Calculated properties

HI(ads) on CoSi(100) with Co/Si termination | rev-vdW-DF2 | minimum adsorbate–surface I–Co distance 2.56 Å | intramolecular I–H bond length of the adsorbed species 1.66 Å
HI adsorbed on bare CoSi2(111), ending in a Si-Co-Si trilayer, coverage 0.91 per nm², intact | RPBE (remark: at best metastable, as a reacted form is lower in r2SCAN+rVV10) | shortest I-Co bond length between adsorbate and surface 2.69 Å